compound  space group  functional  result
ScMg2CBi  P4/mmm  r2SCAN  interband contribution to ε2 at 0.5 eV 6.2; interband contribution to ε2 at 0.75 eV 6.4; interband contribution to ε2 at 1 eV 6.6; interband contribution to ε2 at 1.25 eV 10; interband contribution to ε2 at 1.5 eV 18; interband contribution to ε2 at 2 eV 22
CaNTe  P2₁/c  HSE06  computed bandgap 2.38 eV
MgIr₂In₄  R-3m  r2SCAN  lightness in the CIE L*a*b* color space 81; colour parameter a* 2; CIELAB b* 2; chroma in the CIE L*a*b* colour space 3
YAsSe  Pnma  r2SCAN  Y 4d projected DOS at the Fermi level (states/eV per Y atom) 0.001; As 4s projected DOS at the Fermi level (states/eV per As atom) 0.002; As 4p projected DOS at the Fermi level (states/eV per As atom) 0.009; Se 4p projected DOS at the Fermi level (states/eV per Se atom) 0.001
BaNi₂S₃  Cmcm  r2SCAN  Ba 5p orbital occupancy per atom 6.0; mean energy of the filled barium 5p states measured from the valence band edge -13.08 eV; Ni 3d orbital occupancy per atom 8.6; mean energy of the filled nickel 3d states measured from the valence band edge -2.56 eV; S 3p orbital occupancy per atom 4.9; mean energy of the filled sulfur 3p states measured from the valence band edge -3.52 eV
C₇H₁₂ClO₆P  P-1  HSE06  computed bandgap 5.30 eV
Na₄FeU₃N₈  C2/m  r²SCAN shifted to the HSE06 gap  589 nm index of refraction with vibration direction nearly normal to (001) 2.25; index of refraction along b at a wavelength of 589 nm 3.02; n(589 nm) at 3° from the a axis 3.45
ZrInSb  P4/nmm  r²SCAN+rVV10  bulk modulus B0 60 GPa
dinickel trisulfide  R-3c  r2SCAN  R at λ = 450 nm 56 %; R at λ = 550 nm 56 %; R at λ = 633 nm 52 %; R at λ = 650 nm 52 %
CaRhSb₂  P4/nmm  r2SCAN  mass density 6.63 g/cm3
Sr₂CaGaO  P4/mmm  r²SCAN+rVV10  interband contribution to ε2 at 3 eV 8.8; interband contribution to ε2 at 5 eV 3.1
Zr₂FeRh  P4/mmm  r2SCAN  bare Drude plasma energy 4.49 eV; lowest principal unscreened plasma frequency 4.20 eV; first (lowest) plasmon energy 12.29 eV; plasmonic quality factor −ε1/ε2 at 633 nm 0.23; fraction of incident sunlight absorbed by an opaque specimen 40 %; VLT (10 nm film) 23 %
NiPdGa  P4/nmm  r2SCAN  bare Drude plasma energy 5.32 eV; lowest principal unscreened plasma frequency 5.01 eV; first (lowest) plasmon energy 16.89 eV; plasmonic quality factor −ε1/ε2 at 633 nm 0.15; fraction of incident sunlight absorbed by an opaque specimen 43 %; VLT (10 nm film) 29 %
Pt₂AgAu  R3m  r2SCAN  C11 307 GPa; C12 152 GPa; C13 140 GPa; C33 263 GPa; C44 32.4 GPa; C14 13.2 GPa
MgPt₆Al₅  C2/m  r2SCAN  C11 312 GPa; C12 154 GPa; C13 137 GPa; C22 226 GPa; C23 163 GPa; C33 244 GPa
YbTh(PO₄)₂  C2  r2SCAN  average Bader volume of Yb 14.7 Å³; average Bader volume of Th 17.6 Å³; average Bader volume of P 2.8 Å³; average Bader volume of O 14.8 Å³